First-principles data

- LiZnCl3 (C2/m), nanosheet, 1-layer-thick film: r2SCAN+D4 calculated direct gap E_g,dir 5.480 eV
- W3Si4 (I4/mmm): PET-MAD-S 1.6 (machine-learned potential) incompressibility 218 GPa
- AuGaSe2(101) (P42/m), 17.6 Å slab: r2SCAN E_surf 0.27 J m-2
- Pt2PdTe6(10-10) (P-31m), 12.1 Å slab: r2SCAN+SOC WF 4.90 eV